When V₂Ni (space group Fmmm) is calculated with GGA-PBEsol, the density of states within about 0.2 eV of the Fermi level is 0.988 states/eV per atom, the mean Fermi velocity is 3.357 10⁵ m/s, the shear modulus (Hill average) is 73.15 GPa, the Young's modulus (Hill average) is 197.1 GPa, the Poisson's ratio (Hill average) is 0.347 and the longitudinal speed of sound in a polycrystal is 6.479 km/s.
We ran r²SCAN on YbIn2Sb2 (space group P-3m1) (remark: doubtful) and found that its density of states within about 0.2 eV of the Fermi level is 1.213 states/eV per atom.
When Hf₂N (space group I4₁/amd) is calculated with HSE, the density of states within about 0.2 eV of the Fermi level is 0.335 states/eV per atom.
When NbMoSi (space group Fmmm) is calculated with GGA-PBEsol, the density of states within about 0.2 eV of the Fermi level is 0.829 states/eV per atom, the shear modulus (Hill average) is 111.4 GPa, the Young's modulus (Hill average) is 287.4 GPa, the Drude plasma energy (mean over directions) is 4.261 eV, the resistivity times mean free path, ρλ (mean over directions) is 10.49 10⁻¹⁶ Ω m² and the Poisson's ratio (Hill average) is 0.290.
We ran HSE on LuRhPtAu (space group Pmmm) (on the lattice of ScRhPtAu) and found that its density of states within about 0.2 eV of the Fermi level is 0.461 states/eV per atom and its mean Fermi velocity is 5.216 10⁵ m/s.
We ran HSE12s on Ca₂Mg₃Au (space group R3̄m) (remark: doubtful) and found that its density of states within about 0.2 eV of the Fermi level is 0.567 states/eV per atom.
We ran r²SCAN on HfTaB₄ (space group Pmmm) (in the unit cell of HfZrB₄) and found that its density of states within about 0.2 eV of the Fermi level is 0.249 states/eV per atom, its Drude plasma energy (mean over directions) is 6.488 eV and its resistivity times mean free path, ρλ (mean over directions) is 9.929 10⁻¹⁶ Ω m².
We ran r²SCAN on NbNi₃ (space group Pm3̄n) and found that its density of states within about 0.2 eV of the Fermi level is 0.905 states/eV per atom.
When TiAl3-type Pd3In (space group I4/mmm) (+2% biaxial strain in the (110) plane, other dimensions held) is calculated with r²SCAN, the density of states within about 0.2 eV of the Fermi level is 0.385 states/eV per atom, the mean Fermi velocity is 6.910 10⁵ m/s, the energy relative to the unstrained cell is 13.21 meV/atom and the mean in-plane stress, positive in tension is 6.247 GPa.
When Fe₂AlSi (space group P4/mmm) (under biaxial strain of -2.4% in the (100) plane) is calculated with LDA, the density of states within about 0.2 eV of the Fermi level is 0.787 states/eV per atom, the mean Fermi velocity is 3.024 10⁵ m/s, the energy relative to the unstrained cell is 16.32 meV/atom and the mean in-plane stress, positive in tension is -10.97 GPa.
We ran r²SCAN on B19 TiPt (space group Pmma) and found that its density of states within about 0.2 eV of the Fermi level is 0.864 states/eV per atom and its mean Fermi velocity is 3.696 10⁵ m/s.
When La₂MgZnN (space group P4/mmm) (external pressure of 1.5 GPa) is calculated with GGA-PBEsol, the density of states within about 0.2 eV of the Fermi level is 0.709 states/eV per atom.
When Zr₄PtAg (space group P4/mmm) is calculated with r²SCAN, the density of states within about 0.2 eV of the Fermi level is 0.512 states/eV per atom, the Drude plasma energy (mean over directions) is 3.778 eV, the Drude plasma energy (in the basal plane) is 4.179 eV, the Drude plasma energy (along c) is 2.808 eV, the resistivity times mean free path, ρλ (mean over directions) is 17.86 10⁻¹⁶ Ω m² and the resistivity times mean free path, ρλ (in the basal plane) is 14.27 10⁻¹⁶ Ω m².
When VTaCSe₂ (space group P3m1) is calculated with r2SCAN+SOC, the density of states within about 0.2 eV of the Fermi level is 0.220 states/eV per atom.
We ran AM05 on LaYRhPd (space group Amm2) (in the unit cell of LaYRhNi) and found that its density of states within about 0.2 eV of the Fermi level is 0.593 states/eV per atom and its mean Fermi velocity is 4.712 10⁵ m/s.
We ran r²SCAN on Pd₃Cu₅ (space group Cmmm) (uniaxial strain ∥ [001]: +2.4%) and found that its density of states within about 0.2 eV of the Fermi level is 0.350 states/eV per atom, its energy relative to the unstrained cell is 1.091 meV/atom and its uniaxial stress, positive in tension is 1.030 GPa.
When W₃Nb (space group Pmm2) is calculated with HSE (remark: doubtful), the density of states within about 0.2 eV of the Fermi level is 0.576 states/eV per atom.
When BaMg₂Au (space group R3m) is calculated with r²SCAN, the density of states within about 0.2 eV of the Fermi level is 0.605 states/eV per atom, the mean Fermi velocity is 5.133 10⁵ m/s, the Drude plasma energy (mean over directions) is 4.307 eV, the Drude plasma energy (in the basal plane) is 4.793 eV, the Drude plasma energy (along c) is 3.116 eV and the resistivity times mean free path, ρλ (mean over directions) is 16.80 10⁻¹⁶ Ω m².
We ran HSE on NbRu₂Ge (space group Fm3̄m) (in the unit cell of HfRu₂Ge) and found that its density of states within about 0.2 eV of the Fermi level is 1.184 states/eV per atom and its mean Fermi velocity is 2.182 10⁵ m/s.
When YPdMgGe₂ (space group I4̄m2) is calculated with HSE, the density of states within about 0.2 eV of the Fermi level is 0.180 states/eV per atom, the shear modulus (Hill average) is 54.95 GPa, the Young's modulus (Hill average) is 138.3 GPa, the elastic constant C11 is 152.3 GPa, the elastic constant C12 is 63.00 GPa and the elastic constant C13 is 64.08 GPa.
We ran SCAN+rVV10 on TiNbAlC (space group P6₃mc) and found that its density of states within about 0.2 eV of the Fermi level is 0.337 states/eV per atom and its energy relative to the P-6m2 structure is 1.17 meV/atom.
When CaAuZn₂Sn (space group I4mm) is calculated with GGA-PBEsol, the density of states within about 0.2 eV of the Fermi level is 0.425 states/eV per atom, the Drude plasma energy (mean over directions) is 6.184 eV, the Drude plasma energy (in the basal plane) is 5.895 eV, the Drude plasma energy (along c) is 6.726 eV, the resistivity times mean free path, ρλ (mean over directions) is 11.46 10⁻¹⁶ Ω m² and the resistivity times mean free path, ρλ (in the basal plane) is 11.77 10⁻¹⁶ Ω m².
We ran vdW-DF2 on ordered Hf₀.₅Ti₁.₅MoPt (space group I4mm) (under biaxial strain of -1.2% in the (110) plane) and found that its density of states within about 0.2 eV of the Fermi level is 0.699 states/eV per atom, its energy relative to the unstrained cell is 4.152 meV/atom and its mean in-plane stress, positive in tension is -2.969 GPa.
We ran rev-vdW-DF2 on BaAgGaGe₂ (space group I4̄m2) and found that its density of states within about 0.2 eV of the Fermi level is 0.306 states/eV per atom.
We ran GGA-PBEsol on Ti₄CAs₂N (space group P3̄m1) and found that its density of states within about 0.2 eV of the Fermi level is 0.505 states/eV per atom, its shear modulus (Hill average) is 89.19 GPa, its Young's modulus (Hill average) is 231.1 GPa, its elastic constant C11 is 254.3 GPa, its elastic constant C12 is 157.8 GPa and its elastic constant C13 is 137.7 GPa.
When CaLi2AlS4 (space group I-42m) is calculated with HSE, the density of states within about 0.2 eV of the Fermi level is 0.654 states/eV per atom.
We ran r²SCAN on Ba2Ni2In (space group R-3m) (at 2 GPa) and found that its density of states within about 0.2 eV of the Fermi level is 1.045 states/eV per atom.
When Ag2CdGeSeSTe2 (space group Cm) is calculated with BLYP, the density of states within about 0.2 eV of the Fermi level is 0.076 states/eV per atom.
When ZrV₂C (space group P6₃/mmc) is calculated with GGA-PBEsol, the density of states within about 0.2 eV of the Fermi level is 1.315 states/eV per atom.
When HgTl (space group Pm3̄m) is calculated with LDA, the density of states within about 0.2 eV of the Fermi level is 0.473 states/eV per atom and the mean Fermi velocity is 12.12 10⁵ m/s.
When WTiCN (space group R3m) (external pressure of 7.5 GPa) is calculated with GGA-PBEsol, the density of states within about 0.2 eV of the Fermi level is 0.335 states/eV per atom and the mean Fermi velocity is 6.365 10⁵ m/s.
We ran r2SCAN+rVV10 on LaCr2Si2C (space group P4/mmm) (-0.5% uniaxial strain along [001]) and found that its density of states within about 0.2 eV of the Fermi level is 0.556 states/eV per atom, its energy relative to the unstrained cell is 0.297 meV/atom and its uniaxial stress, positive in tension is -1.354 GPa.